{"compound": "InAl2GaAs2Sb2", "space_group": "Pm", "system": "-0.75% biaxial strain in the (010) plane", "method": "DFT (PBEsol)", "total energy per atom referenced to zero strain [meV/atom]": 1.085, "average in-plane stress (tensile positive) [GPa]": -0.860}
{"compound": "MgZrNi2", "space_group": "Fm-3m", "system": "+1.5% shear strain between [001] and [110]", "method": "EAM (force field)", "total energy per atom referenced to zero strain [meV/atom]": 0.768, "shear stress component [GPa]": 1.026}
{"compound": "rutile germanium dioxide", "space_group": "P42/mnm", "system": "+2% uniaxial strain along [001]", "method": "DFT (PBEsol)", "total energy per atom referenced to zero strain [meV/atom]": 4.576, "σ (uniaxial, tension positive) [GPa]": 7.673}
{"compound": "palladium tetrafluoride (PdF4)", "space_group": "Fdd2", "system": "+1.6% biaxial strain in the (001) plane", "method": "DFT (PBEsol)", "total energy per atom referenced to zero strain [meV/atom]": 1.781, "average in-plane stress (tensile positive) [GPa]": 1.457}